First-principles data

According to HSE06, TlSnSbSe3 (P-1, no. 2) has a calculated minimum vertical gap between the valence and conduction bands of 0.88 eV. At the r2SCAN level, MgAg3Al2 (Immm, no. 71) shows a shear modulus of 32 GPa and an E of 87 GPa. According to HSE06, M'-type lutetium tantalate has a calculated minimum vertical gap between the valence and conduction bands of 6.09 eV. According to r2SCAN+U, Mn2CrO6 (P1, no. 1) has a formation energy from the elements of -1.89 eV atom⁻¹. According to r2SCAN, TaW4Sb4 (I4/m, no. 87) has a volume per atom of 20.0 Å^3/atom. According to r2SCAN+rVV10, RhPtAg2Cd4 (P4mm, no. 99) has a volume per atom of 17.4 Å^3/atom. In the lab, TaOCl2 (phase not stated) shows a formation enthalpy of -188 kcal/mol (298 K). According to r2SCAN, tantalum oxide dichloride (C2/m, no. 12) has a formation energy from the elements of -2.11 eV atom⁻¹. At the r2SCAN+U level, NaV2Br6 (Fdd2, no. 43) shows a net magnetization of 0.56 Bohr magnetons per atom. At the G₀W₀@HSE06 level, CuMnF4 (C2/m, no. 12) (start: HSE06) shows a HSE06+G0W0 band gap of 5.61 eV, a minimum spin-conserving direct band gap (HSE06+G0W0) of 5.74 eV, a spin splitting of the conduction band edge (HSE06+G0W0) of 1.26 eV and a valence band edge spin splitting (HSE06+G0W0) of 1.91 eV. At the HSE06+D3 level, iodosyl trifluoride (P2_12_12_1, no. 19) shows a formation energy from the elements of -1.20 eV atom⁻¹. According to r2SCAN, V2Al (I4/mmm, no. 139) has a net magnetization of 0.00 Bohr magnetons per atom. At the PBE level, CsTl (I4/mmm, no. 139) shows a calculated minimum vertical gap between the valence and conduction bands of 0.13 eV. At the HSEsol level, RbKGeF6 (P6_3mc, no. 186) shows a calculated minimum vertical gap between the valence and conduction bands of 8.84 eV, a ρ_calc of 3.74 g/cm3 and an energy above the convex hull of competing phases of 0 meV/atom. According to r2SCAN, BaOs2O6 (P63/mcm) has a formation energy from the elements of -1.67 eV atom⁻¹. According to r2SCAN+rVV10, a (111)-oriented Ru2MnSb surface (Fm-3m, no. 225) has a γ_surf of 2.48 J m-2. At the r2SCAN level, MgFe3As2 (P4mm) shows a net magnetization of 0.00 Bohr magnetons per atom.